DFT results

Formula	Space group	Case	Functional	Remark	Result	measured
monoclinic Li2PbGeS3Se	Cm, No. 8	-	LDA	doubtful: it includes the strain energy of another functional's geometry	E_f -0.86 eV per atom	-
tetragonal LiBrF4	I-4, No. 82	-	TASK	-	mh* (harmonic average over directions) 5.707 m_0	-
trigonal PtZrSe3Te	P3m1, No. 156	in the unit cell of HfZrSe3Te	r²SCAN+rVV10	-	min. optical phonon freq. at Γ (imag. as negative) 14.95 1/cm	-
ZnAl4P4S	R3m	on the lattice of ZnGa4P4S	DD-PBE0	-	calculated min. direct gap 3.177 eV	-
orthorhombic Zr2AuAg	Cmmm, No. 65	-	LDA	-	DOS within ~0.2 eV of EF 1.034 states/eV per atom; average Fermi velocity 4.974 10⁵ m/s	-
orthorhombic Lu2Ni2Al	Immm, No. 71	-	HSE06	-	calculated Eg 0.00 eV	-
monoclinic SrGe2BrCl5	Cm, No. 8	-	r²SCAN+rVV10	-	cell volume per atom 27.4 Å³ per atom	-
trigonal CaBiAsO6	P312, No. 149	(11-20) biaxial strain, ε∥ = +1%, ε⊥ = 0	HSE06	-	calculated Eg 3.15 eV	-
rhombohedral ordered Hf0.25Zr0.75Br2	R3m, No. 160	-	rev-vdW-DF2	-	mh* (harmonic average over directions) 0.591 m_0	-
monoclinic Mg3Te2S	Cc, No. 9	under 1.5 GPa pressure	vdW-DF3-opt2	-	calculated min. direct gap 2.372 eV	-
monoclinic Mn2FeCo3Si6	C2/m, No. 12	-	PET-OMat-S (machine-learned potential)	-	E_f -0.47 eV per atom	-
tetragonal Zn2Co2N	P4/mmm, No. 123	-	HSE06	-	total magnetic moment per atom 0.40 Bohr magnetons per atom	-
Cu2VS4	P-42m	+2.4% biaxial strain in the (001) plane	HSE06+D3(BJ)	-	min. optical phonon freq. at Γ (imag. as negative) 74.08 1/cm	-
orthorhombic BaIrRh	Imma, No. 74	-	HSE06	-	calculated Eg 0.00 eV	-
hexagonal KNbS2	P-6m2, No. 187	-	MACE-MPA-0+D3(BJ) (machine-learned potential)	-	isotropic shear modulus μ (Hill approximation) 52.00 GPa; Hill Young's modulus EH 131.1 GPa; elastic stiffness coefficient c11 173.4 GPa; elastic stiffness coefficient c12 71.93 GPa; elastic stiffness coefficient c13 41.38 GPa; elastic stiffness coefficient c33 168.9 GPa	-
monoclinic ScCuSe2	C2/m, No. 12	-	PET-OMat-S+D3(BJ) (machine-learned potential)	-	E_f -1.11 eV per atom	-
tetragonal ScAu5	P4/mmm, No. 123	-	PET-OMAD-S (machine-learned potential)	-	bulk modulus 142 GPa	-
tetragonal Cd2SnGeAs4	I-42m, No. 121	-	HSE06	-	E_f -0.14 eV per atom	-
tetragonal Pt2Si	-	+1.8% shear, axes [110] and [001]	HSE06	-	min. optical phonon freq. at Γ (imag. as negative) 140.2 1/cm	-
trigonal W2Re2S7Se	P3m1, No. 156	-	r²SCAN+D3(BJ)	without LO-TO splitting	highest-frequency Γ mode without LO–TO splitting 435 1/cm	-
cubic ScHfRuCu	F-43m, No. 216	-	HSE06	-	calculated Eg 0.00 eV	-
tetragonal Au2InPd2Sb	P-4m2, No. 115	-	PBEsol	-	E_f -0.15 eV per atom	-
tetragonal AgCuCdSnS4	I-4, No. 82	-	r²SCAN+rVV10	-	cell volume per atom 22.5 Å³ per atom	-
cubic K2NbSbO6	Fm-3m, No. 225	-	vdW-DF2	doubtful: it includes the strain energy of another functional's geometry	E_f -2.16 eV per atom	-
trigonal CsNaCd2P2	P-3m1, No. 164	-	HSE06	-	calculated min. direct gap 1.020 eV	-
Pt2Ge	P63/mmc	-	SevenNet-l3i5 (machine-learned potential)	doubtful: it relaxed to a cell whose proportions differ from the given one's by over 8%	min. optical phonon freq. at Γ (imag. as negative) -65.99 1/cm	-
trigonal ZnNiSb2	P-3m1, No. 164	-	r2SCAN	-	bulk resistivity at room temperature 18.4 micro-ohm cm	-
Rh2Ni2AsP	P4mm	-	PBEsol	-	cell volume per atom 12.3 Å³ per atom	-
10H-SiC	P3m1	-1% uniaxial strain along [0001]	HSE06+BSE	-	refractive index at λ = 589 nm from the Bethe–Salpeter equation 2.635	unstrained SiC (moissanite, P63mc): refractive index 2.69 (single crystal)
tetragonal ordered Cs0.5Rb1.5S	P-4m2, No. 115	in the unit cell of CsRb3Se2	HSE03	-	calculated min. direct gap 2.427 eV	-
orthorhombic ordered Cs0.5Rb0.5S	Pmc2_1, No. 26	-	PBEsol	without LO-TO splitting	highest-frequency Γ mode without LO–TO splitting 457 1/cm	-
trigonal Ga3BN2P2	P3m1, No. 156	-	HSE06	-	DOS within ~0.2 eV of EF 0.037 states/eV per atom; isotropic shear modulus μ (Hill approximation) 85.66 GPa; Hill Young's modulus EH 213.9 GPa; elastic stiffness coefficient c11 257.6 GPa; elastic stiffness coefficient c12 81.40 GPa; elastic stiffness coefficient c13 62.46 GPa	-